We ran r2SCAN+rVV10 on monoclinic CeAuI$_5$ (cerium gold iodide) [C2/c] and found that its electric field gradient (EFG) V$_{zz}$ at gold nuclei is 29.9 ×10²¹ V/m², its electric field gradient asymmetry η at the gold nucleus is 0.44, its absolute value of eQV_zz/h at the gold nucleus is 396 MHz and its highest pure quadrupole resonance frequency of gold is 204 MHz.
When Pd2PtGa [P4/mbm] is calculated with r2SCAN meta-GGA, the electric field gradient (EFG) V$_{zz}$ at platinum nuclei is -11.8 ×10²¹ V/m² and the electric field gradient asymmetry η at the platinum nucleus is 0.00.
We ran r2SCAN meta-GGA on monoclinic V$_6$AuGa intermetallic [C2/m] and found that its electric field gradient (EFG) V$_{zz}$ at gold nuclei is 13.2 ×10²¹ V/m², its electric field gradient asymmetry η at the gold nucleus is 0.04, its absolute value of eQV_zz/h at the gold nucleus is 174 MHz and its highest pure quadrupole resonance frequency of gold is 87.2 MHz.
When ZrPtSn [P63mc] is calculated with r2SCAN meta-GGA, the electric field gradient (EFG) V$_{zz}$ at platinum nuclei is 4.79 ×10²¹ V/m² and the electric field gradient asymmetry η at the platinum nucleus is 0.00.
We ran r2SCAN meta-GGA on Sn-119 Moessbauer spectrometry of tetragonal Cu$_2$FeSnS$_4$ (copper iron tin sulfide) [P$\bar{4}$2m] and found that its electric field gradient (EFG) V$_{zz}$ at tin nuclei is 1.34 ×10²¹ V/m².
When orthorhombic ZrPtIn$_2$ intermetallic [Cmcm] is calculated with r2SCAN meta-GGA, the electric field gradient (EFG) V$_{zz}$ at platinum nuclei is 13.8 ×10²¹ V/m² and the electric field gradient asymmetry η at the platinum nucleus is 0.62.
When tetragonal Sr$_2$Pt$_3$AuZn$_4$ intermetallic [P$\bar{4}$m2] is calculated with r2SCAN meta-GGA, the electric field gradient (EFG) V$_{zz}$ at gold nuclei is 24.8 ×10²¹ V/m² and the electric field gradient asymmetry η at the gold nucleus is 0.00.
When Ba6ZnN2 [C2/m] is calculated with r2SCAN+rVV10, the electric field gradient (EFG) V$_{zz}$ at zinc nuclei is -3.16 ×10²¹ V/m², the electric field gradient asymmetry η at the zinc nucleus is 0.89, the absolute value of eQV_zz/h at the zinc nucleus is 9.32 MHz, the highest pure quadrupole resonance frequency of zinc is 2.51 MHz, the electric field gradient (EFG) V$_{zz}$ at nitrogen nuclei is 1.26 ×10²¹ V/m² and the electric field gradient asymmetry η at the nitrogen nucleus is 0.76.
We ran r2SCAN meta-GGA on monoclinic La$_4$GeBi [P2$_1$/m] and found that its electric field gradient (EFG) V$_{zz}$ at germanium nuclei is 4.80 ×10²¹ V/m², its electric field gradient asymmetry η at the germanium nucleus is 0.98, its absolute value of eQV_zz/h at the germanium nucleus is 22.7 MHz, its highest pure quadrupole resonance frequency of germanium is 3.48 MHz, its electric field gradient (EFG) V$_{zz}$ at bismuth nuclei is 21.6 ×10²¹ V/m² and its electric field gradient asymmetry η at the bismuth nucleus is 0.24.
When Zr4AuGa3 [Pmm2] is calculated with r2SCAN meta-GGA, the electric field gradient (EFG) V$_{zz}$ at gold nuclei is -14.1 ×10²¹ V/m², the electric field gradient asymmetry η at the gold nucleus is 0.23, the absolute value of eQV_zz/h at the gold nucleus is 187 MHz and the highest pure quadrupole resonance frequency of gold is 94.1 MHz.
When tetragonal Zr$_2$MnIr$_3$Si$_4$ (zirconium manganese iridium silicide) [P$\bar{4}$m2] is calculated with r2SCAN meta-GGA, the electric field gradient (EFG) V$_{zz}$ at manganese nuclei is -0.23 ×10²¹ V/m² and the electric field gradient asymmetry η at the manganese nucleus is 0.14.
When monoclinic Sm$_3$IrO$_7$ (samarium iridium oxide) [Pm] is calculated with r2SCAN meta-GGA, the electric field gradient (EFG) V$_{zz}$ at iridium nuclei is 27.7 ×10²¹ V/m², the electric field gradient asymmetry η at the iridium nucleus is 0.82, the absolute value of eQV_zz/h at the iridium nucleus is 546 MHz and the highest pure quadrupole resonance frequency of iridium is 302 MHz.